Simulation summary

[v2-sregTM] La2Zn3In5 (C2): calculated bandgap = 0.00 eV
[rMS-RPBEl] tetragonal CuCaAs (P4/nmm, No. 129): calculated bandgap = 0.00 eV